First-principles data

## amorphous HfO2 with 6.7 OH per nm², diethylzinc adsorbed on a full inhibitor layer of (dimethylamino)trimethylsilane (bound by SiMe3(NMe2) + H* → SiC3H9* + C2H7N; 2.5 per nm²), less one molecule per cell,, 1.19 nm² cell
ωB97M-V//r2SCAN+rVV10 results
remark: not checked against measurements; one patch of a glass that a learned potential made
molecular adsorption energy, E(surface + molecule) − E(surface) − E(molecule): -1.04 eV

## a-SiO2 with an OH site density of 4.1 sites/nm², reaction O-[C6H15Si]* + HfCl4 → O-HfCl3* + [C6H15Si]Cl at a full inhibitor layer of (tert-butyl)(dimethylamino)dimethylsilane (bound by SiMe2(tBu)(NMe2) + H* → SiC6H15* + C2H7N; 2.1 per nm²), 1.45 nm² supercell
r2SCAN+rVV10 results
remark: not checked against measurements; one patch of a glass that a learned potential made; the slab has a lower form
transition-state energy relative to the separated reactants: 1.62 eV
E_TS − E_IS, with the adsorbed state as initial state (IS): 2.39 eV
ΔE, separated reactants → adsorbed products: -0.21 eV
energy of the separated products relative to the separated reactants: -0.09 eV

## bare Ru(0001), reaction C3H4F3S* → C3H4F3* + S* at a full inhibitor layer of CF3C2H4SH (bound by CF3C2H4SH → C3H4SF3* + ½ H2; 5.7 per nm²), 1.57 nm² cell
optB88-vdW//r2SCAN+rVV10 results
remark: r2SCAN+rVV10 missed its lab check on layers' densities and losses; the products may lie far above their lowest places
reaction energy to the adsorbed products: 0.33 eV

## Mo native oxide, modeled as a-MoO3 with 4.1 OH/nm², reaction [C5H5N]* + Ru(tmm)(CO)3 → [C5H5N]Ru(tmm)(CO)2* + CO (Ru(tmm)(CO)3 = tricarbonyl(trimethylenemethane)ruthenium) at a full inhibitor layer of pyridine (bound by pyridine → C5H4N* + H*; 2.0 per nm²), less one molecule per cell,, 1.46 nm² supercell
optB88-vdW//r2SCAN+rVV10 results
remark: not checked against measurements; one patch of a glass that a learned potential made
ΔE, separated reactants → adsorbed products: 1.03 eV

## bare TiN(100), reaction Ru(tmm)(CO)3 → Ru(tmm)(CO)2* + CO* (Ru(tmm)(CO)3 = tricarbonyl(trimethylenemethane)ruthenium) at a full inhibitor layer of pinacolborane (bound by HBpin → HBpin*; 2.2 per nm²), 1.78 nm² cell
optB88-vdW//r2SCAN+rVV10 results
remark: not checked against measurements
ΔE, separated reactants → adsorbed products: 0.42 eV

## bare W(110), reaction [C4H9S]* + HfCp(NMe2)3 → NMe2* + [C4H9S]Hf(C5H5)(NMe2)2 (HfCp(NMe2)3 = (cyclopentadienyl)tris(dimethylamido)hafnium) at a full inhibitor layer of butanethiol (bound by BuSH → C4H9S* + ½ H2; 6.1 per nm²), 1.48 nm² cell, gas at 10 Pa
transition-state theory on r2SCAN+rVV10 results
remark: not checked against measurements; an inhibitor lifts off the surface, over an unknown barrier; from a constrained structure, not a true saddle; with estimated vibrations
log10 of the attempt frequency for reaction from the adsorbed state in s⁻¹ at 250 °C: 8.2
common logarithm of the forward reaction rate coefficient (per second, from the adsorbed state) at 250 °C: -74.5

## amorphous Si3N4 with 4.3×10¹⁴ cm⁻² NH2 and 4.3×10¹⁴ cm⁻² NH, reaction [C8H17O3P]H* + Ru(EtCp)2 → [C8H17O3P]Ru(EtCp)* + EtCpH (Ru(EtCp)2 = bis(ethylcyclopentadienyl)ruthenium) at a full inhibitor layer of octylphosphonic acid (bound by OctPO3H2 + NH2* → PC8H18O3* + NH3; 4.3 per nm²), 1.16 nm² supercell
HSE06-D3(BJ)//r2SCAN+rVV10 results
remark: not checked against measurements; from a constrained structure, not a true saddle; its edge-sharing tetrahedra may be unusually reactive; one patch of a glass that a learned potential made; the slab has a lower form
transition-state energy relative to the separated reactants: 7.54 eV
E_TS − E_IS, with the adsorbed state as initial state (IS): 8.14 eV

## clean Mo(110), reaction C3H9Si* → CH3* + C2H6Si* at a full inhibitor layer of chlorotrimethylsilane (bound by SiMe3Cl → SiC3H9* + Cl*; 2.0 per nm²), 1.54 nm² supercell
r2SCAN+rVV10 results
q_B(reacting Mo, TS) from Bader charge analysis: 0.19 e
q_B(reacting Si, TS) from Bader charge analysis: 1.48 e
q_B(reacting C, TS) from Bader charge analysis: -0.52 e